Calculated properties

According to a mean-field microkinetic model on rev-vdW-DF2 (worse than guessing on published processes), thermal atomic layer deposition of molybdenum on Mo(111) from Mo(ethylbenzene)2 with O2 as the co-reactant (doses: 10 Pa for 2 s then 100 Pa for 10 s, with 5 s purges, PhEt: ethylbenzene) (remark: this model missed its lab check; the growth of metal is probably false, as such processes give oxides; the precursor already loosens a ligand as it lands; the model has no sink for the precursor's carbon, so any that stays limits growth; saturation is unsure, as dense layers rebuild the surface; no growth of Mo, with solid MoO2 favoured; that may be false, as this functional puts deposition too far uphill; the precursor alone deposits more if its residues can form a compound) has a net Mo GPC at 100 °C of 0.00 atoms/nm².